| crystal | space group | case | functional | result |
|---|---|---|---|---|
| BeGaAlTe₄ | I-4, #82 | - | r2SCAN meta-GGA | lattice thermal conductivity along the a axis at room temperature from the Boltzmann transport equation with r2SCAN 8.28 W/m·K; BTE-calculated b-direction phonon thermal conductivity κ_ph at room temperature in r2SCAN 8.28 W/m·K; r2SCAN BTE lattice thermal conductivity along c at room temperature 8.75 W/m·K; κ-weighted median phonon MFP (r2SCAN, BTE, 300 K) 92.6 nm; isotopically pure average lattice thermal conductivity at room temperature (r2SCAN, BTE) 8.96 W/m·K; proportion of heat-carrying phonon scattering due to four-phonon interactions in an r2SCAN BTE calculation at room temperature 7.6 % |
| VWNi6 | P4/mmm | (001) surface | r2SCAN meta-GGA | surface formation energy 2.83 J/m^2 |
| perovskite lanthanum tungsten nitride | - | - | Boltzmann equation in r²SCAN | Wigner coherence term as a fraction of the total lattice thermal conductivity at room temperature (r2SCAN, Boltzmann transport) 6.54 %; κ_L anisotropy (max/min) at room temperature from the r²SCAN phonon BTE 1.13; lattice thermal conductivity along the least conductive direction at room temperature (BTE, r2SCAN) 6.92 W/m·K; average relative linewidth ⟨Γ/ω⟩ at room temperature from the r2SCAN phonon Boltzmann equation 1.85 %; κ_l,avg (300 K, phonon BTE, r2SCAN) 7.51 W/m·K |
| ilmenite-type zinc metatitanate | - | - | r²SCAN+rVV10 | maximum directional lattice thermal conductivity at room temperature from the Boltzmann transport equation with r2SCAN 7.18 W/m·K |